Q: What does PBEsol give for Br_S (site 2 of 3) in CNa2SSr2 [#174] (1 in 6) (remark: doubtful: the moment doesn't fit the electron count, so bands are partly filled on this k-mesh)?
A: The total spin magnetic moment of the cell is 0.558 μB and the largest local spin magnetic moment μ_spin is 0.015 μB.

Q: What does PBEsol give for Lu_i^× in LuO7ScSi2 [#5] (33-atom cell)?
A: The total spin magnetic moment of the cell is 1 μB and the largest local spin magnetic moment μ_spin is 0.119 μB.

Task: estimate the PBE+rVV10L result for V_Sc^× in ordered Sc0.5In0.5N [#166] (28-atom cell) (remark: doubtful: the moment doesn't fit the electron count, so bands are partly filled on this k-mesh).
Answer: total spin magnetic moment of the cell 0.838 μB and largest local spin magnetic moment μ_spin 0.056 μB

Q: What does r2SCAN give for Ge_Sn in CFTS [#42] (1 in 4)?
A: The total spin magnetic moment of the cell is 0.000 μB and the largest local spin magnetic moment μ_spin is 3.231 μB.

Q: What does PBE give for Pb_i^× in B1 lead telluride (32-atom cell) (remark: doubtful: the moment doesn't fit the electron count, so bands are partly filled on this k-mesh)?
A: The total spin magnetic moment of the cell is 0.978 μB and the largest local spin magnetic moment μ_spin is 0.067 μB.

Task: estimate the PBEsol result for P_i^× in AlGa2NP2 [#44] (30-atom cell).
Answer: total spin magnetic moment of the cell 0.984 μB and largest local spin magnetic moment μ_spin 0.194 μB

Q: What does r2SCAN give for In_Ge (4-fold site) in gamma-germanium nitride [#227] (1 in 12)?
A: The total spin magnetic moment of the cell is 0.972 μB and the largest local spin magnetic moment μ_spin is 0.109 μB.

Q: What does PBE give for Zn substituting for Ga (site 1 of 2) in Sc3Ga2AlN6 [P3m1] (1 in 6) (remark: doubtful)?
A: The total spin magnetic moment of the cell is 0.987 μB.

Task: estimate the PBE result for Li_i^× in LiNaNb2O6 [#146] (40-atom cell).
Answer: total spin magnetic moment of the cell 1 μB and largest local spin magnetic moment μ_spin 0.194 μB

Q: What does PBEsol give for V_Li^× in CdLi2O4Si [#12] (under -2.4% of biaxial strain in the (001) plane (on the ordered crystal's own axes), 24-atom cell) (remark: doubtful: the moment doesn't fit the electron count, so bands are partly filled on this k-mesh)?
A: The total spin magnetic moment of the cell is 0.899 μB and the largest local spin magnetic moment μ_spin is 0.173 μB.

Q: What does PBEsol give for V_Sc^× in Al2N3Sc [#156] (24-atom cell)?
A: The total spin magnetic moment of the cell is 1 μB and the largest local spin magnetic moment μ_spin is 0.470 μB.

Q: What does PBEsol give for V_N^× in wurtzite aluminum nitride [#186] (36-atom cell)?
A: The total spin magnetic moment of the cell is 1 μB and the largest local spin magnetic moment μ_spin is 0.024 μB.

Q: What does r2SCAN give for Ge substituting for N in NaNO3 [C2/c] (1 in 6)?
A: The total spin magnetic moment of the cell is 1 μB and the largest local spin magnetic moment μ_spin is 0.223 μB.

Task: estimate the LDA+U result for P_Se (site 5 of 6) in Cd2Mg3Se6Zn [#8] (8.33% P) (remark: doubtful).
Answer: total spin magnetic moment of the cell 0.008 μB and largest local spin magnetic moment μ_spin 0.002 μB

Q: What does PBE give for V_Sc^× in rock-salt scandium nitride [#225] (54-atom cell) (remark: doubtful)?
A: The total spin magnetic moment of the cell is 0.184 μB and the largest local spin magnetic moment μ_spin is 0.026 μB.

Q: What does PBE give for Fe_Al in rhombohedral lanthanum aluminate [#167] (1 in 8)?
A: The total spin magnetic moment of the cell is 5 μB and the largest local spin magnetic moment μ_spin is 4.112 μB.